Computed values

We ran DFT-r2SCAN on a (100)-oriented cubic SnOs surface (No. 198) and found that its electron work function is 4.33 eV.